PBEsol gives In2AlN3 [P-3m1, No. 164] a lattice constant a of 3.147 Å, a lattice constant c of 7.794 Å, a density of 7.419 g/cm³ and a mean distance to the nearest neighbour of 2.201 Å.
PBE+U gives Eu3Co11C4 [P6/mmm, No. 191] a formation energy of 0.1 eV per atom.
As measured, Fe0.5Ni0.5 (alloy, Fm-3m) has an ordered moment of 2.54 μB (single crystal, for Fe, 300 K, disordered, neutron scattering). PBEsol gives L10 NiFe a density of states within about 0.2 eV of the Fermi level of 0.636 states/eV per atom, a mean Fermi velocity of 4.566 10⁵ m/s, a spin polarisation near the Fermi level of -31.91 % and a largest spin moment on one atom of 2.535 μB.
PBE predicts that GaInN2 [P-4m2, No. 115] has a volume of 14 Å³ per atom.